Simulation summary

At the r2SCAN meta-GGA level, Al-site Cr at an a+c mixed threading dislocation (TMD) in hexagonal AlN (P6₃mc) (Burgers vector 1/3⟨11-23⟩, line along [0001], glide plane (1-100), lowest core structure found, one defect per 10.0 Å of line) shows a distance from Cr to its nearest atom (at the core, charge 0) of 1.83 Å, a Löwdin charge of Cr (at the core, charge 0) of 1.20 e, a Hirshfeld moment of Cr (at the core, charge 0) of 2.63 μB, a distance of its best site from the core's centre (charge 0) of 4.1 Å and an excess Voronoi volume of its best site in the clean core (charge 0) of 6.3 %.